DFT results

Task: estimate the r2SCAN+rVV10 with HSE06 band edges result for an AuZn(110) [Pm-3m] contact to CoSb3(110) [Im-3] (remark: this method failed a lab check: a barrier's change between two metals on one substrate).
Answer: electron barrier 0.667 eV and hole barrier 0.127 eV

Q: What does r2SCAN+rVV10 with HSE06 band edges give for a RuO2(110) [P4_2/mnm] contact to PdS(101) [P4_2/m] (remark: this method failed a lab check: a barrier's change between two metals on one substrate)?
A: The electron barrier is 0.0227 eV and the hole barrier is 0.859 eV.

Task: estimate the r2SCAN+rVV10 result for CoGa3(100) [P4_2/mnm]/TiW(100) [Fd-3m] [bcc (100)].
Answer: work of separation 4.19 J/m², shortest distance across 2.42 Å and contact potential 0.511 eV

Task: estimate the r2SCAN+rVV10 result for AgAuF4(101) [I4/mcm]/CuInS2(101) [I-42d], fit 2.
Answer: work of separation 1.49 J/m², shortest distance across 1.99 Å and interface dipole 1.55 eV

Q: What does r2SCAN+rVV10 give for Fd-3m HfW2(100) on P63mc BeO(10-10), fit 3?
A: The shortest distance across is 2.15 Å and the interface dipole is 0.590 eV.

Q: What does HSE06 with spin–orbit coupling give for the junction between ZnS1−xTex (x = 0.375) and In0.375Ga0.625As0.25P0.75, coherently strained to (110)-oriented Ge?
A: The hole barrier from the first layer into the second is -0.191 eV, the calculated first layer's gap is 1.99 eV and the calculated second layer's gap is 1.71 eV.

Task: estimate the r2SCAN+rVV10 result for BeO(0001)B [P6_3mc]/Al2O3(01-12) [R-3c], fit 2.
Answer: work of separation 1.72 J/m², shortest distance across 1.53 Å and interface dipole -1.00 eV

Q: What does r2SCAN+rVV10 with HSE06 band edges give for Im-3m W(110) on I-42d AgGaTe2(110) (remark: this method failed a lab check: a barrier's change between two metals on one substrate)?
A: The electron barrier is 0.0750 eV and the hole barrier is 0.984 eV.

Task: estimate the r2SCAN+rVV10 with HSE06 band edges result for 1L-CH/1L-SnSe.
Answer: electron barrier from the lower sheet into the upper 1.97 eV

Task: estimate the r2SCAN result for intermetallic LaNi2Al5 [Immm, no. 71].
Answer: shear modulus 67 GPa and Young's modulus 165 GPa

Task: estimate the r2SCAN+rVV10 with HSE06 band edges result for 1L-MoSTe/1L-PtSeTe (remark: this method failed a lab check: barrier for holes).
Answer: hole barrier from the lower sheet into the upper 0.00505 eV

Task: estimate the r2SCAN+rVV10 result for TbAsO4(100) [I4_1/amd]/MoTe2(0001) [P6_3/mmc].
Answer: work of separation 0.369 J/m², shortest distance across 3.16 Å and interface dipole 0.122 eV

Q: What does r2SCAN+rVV10 give for Cmcm YGe(001) on P4mm BaTiO3(110), fit 4?
A: The shortest distance across is 2.10 Å and the interface dipole is -0.378 eV.

Q: What does r2SCAN+rVV10 give for W(110) [Im-3m]/CdZnTe2(100) [P-4m2] [zincblende (110)]?
A: The shortest distance across is 2.78 Å and the interface dipole is 1.23 eV.

Q: What does r2SCAN with HSE06 band edges give for Cd on amorphous HfO2 (remark: a learned potential made the glass; doubtful)?
A: The hole barrier is 4.00 eV.

Q: What does r2SCAN+rVV10 give for In(110) [I4/mmm]/AlGaN2(100) [Pmc2_1] [wurtzite (11-20)]?
A: The shortest distance across is 2.22 Å and the interface dipole is -0.254 eV.

Q: What does r2SCAN+rVV10 give for Pn-3m Cu2O(110) on Imma SiB3(010)?
A: The work of separation is 2.90 J/m², the shortest distance across is 1.70 Å and the interface dipole is -0.362 eV.

Q: What does r2SCAN+rVV10 give for Ca2Ge(100) [Pnma]/Ca4Bi2O(001) [I4/mmm]?
A: The work of separation is 1.05 J/m², the shortest distance across is 2.99 Å and the interface dipole is -1.49 eV.

Q: What does r2SCAN+rVV10 with HSE06 band edges give for Ag(001) on a zircon-structured YPO4(100) substrate?
A: The electron barrier is 3.41 eV.

Q: What does r2SCAN+rVV10 with HSE06 band edges give for I-4 ZnIn2Te4(100) on I4/mmm Cs2HgO2(001)?
A: The valence offset (film less substrate) is -0.379 eV and the conduction offset (film less substrate) is -2.34 eV.

Q: What does r2SCAN+rVV10 give for Ni(111) on a TiO2(001) (anatase type) substrate?
A: The spacing is 1.71 Å.

Q: What does r2SCAN+rVV10 give for Cmcm SrSn(010) on R3m InSe(0001)?
A: The shortest distance across is 3.21 Å and the interface dipole is -1.85 eV.

Task: estimate the HSE06 with spin–orbit coupling result for the junction between InxGa1−xAs (x = 0.1875) and Al0.625Ga0.375As0.5625P0.4375, coherently strained to (001)-oriented GaAs.
Answer: electron barrier from the first layer into the second 0.258 eV, hole barrier from the first layer into the second 0.625 eV, calculated first layer's gap 1.02 eV and calculated second layer's gap 1.90 eV

Q: What does r2SCAN+rVV10 with HSE06 band edges give for Rb2SnCl6(100) [Fm-3m] with a MgTe(10-10) [P6_3mc] overlayer?
A: The valence offset (film less substrate) is 2.32 eV and the conduction offset (film less substrate) is 1.66 eV.